one-shot HSE06 on r2SCAN+rVV10 orbitals and geometries predicts that a freestanding (011)-oriented Hf0.5Zr0.5O2 thin film 8 cation layers thick, cut from the ferroelectric orthorhombic Pca2_1 phase (P ∥ c, alternating Hf/Zr planes, 3 HCl(ads)/37 Å² on each face) (remark: not checked against measurements; it may have no barrier to the lower form; some molecules are loosely bound and turn easily; sensitive to the arrangement of H; only metastable; the k-mesh can miss a band edge) has an ionization potential of the positively poled surface of 7.52 eV, an EA of the negatively polarized surface of 4.04 eV and a theoretical band gap (counting any surface states) of 4.1 eV.

one-shot HSE06 on r2SCAN+rVV10 orbitals and geometries predicts that an unsupported 8-cation-layer HfO2 (210) slab cleaved from the antipolar Pbca phase (planes indexed using lattice constants 10.0, 5.2, 5.0 Å, after adsorption of 3 H2O on each face of the 73 Å² cell) (remark: this method missed its lab check; sensitive to the arrangement of H; the k-mesh can miss a band edge) has an E_vac − E_VBM(bulk) averaged over both surfaces of 7.51 eV.

one-shot HSE06 on r2SCAN+rVV10 orbitals and geometries gives a vacuum-separated Hf0.5Zr0.5O2 (-111) slab containing 6 cation layers and constructed from the monoclinic structure (space group P21/c) (Hf and Zr in alternate planes, bare, doped with 1 Ta for Hf and 1 N for O per 44 Å² cell, dopants in the middle layers) (remark: not checked against measurements; the k-mesh can miss a band edge) an ionisation energy on the higher-vacuum-level side of 7.57 eV, an ionization energy of the surface with the lower vacuum level of 7.41 eV, an electron affinity (EA) at the higher-vacuum-level face of 2.66 eV, a depth of the conduction band minimum below the lower of the two surface vacuum levels of 2.51 eV and a theoretical band gap (counting any surface states) of 4.9 eV.

one-shot HSE06 on r2SCAN+rVV10 orbitals and geometries gives a free-standing (001) film of 6 cation layers cut from polar orthorhombic (Pca21) ZrO2 (polar axis c, 1×2 cell, with 2 × (OH⁻ added on the positive face and H⁺ added on the negative face), doped with 2 Ga for Zr and 1 O vacancy per 53 Å² cell, dopants in the middle layers) (remark: not checked against measurements; the doped film is only metastable; sensitive to the arrangement of H; the k-mesh can miss a band edge) an ionization potential of the positively poled surface of 6.82 eV, an ionization energy of the negative polar surface of 6.76 eV, an electron affinity E_vac − EC on the side with positive bound polarization charge of 2.21 eV, an EA of the negatively polarized surface of 2.14 eV and a theoretical band gap (counting any surface states) of 4.6 eV.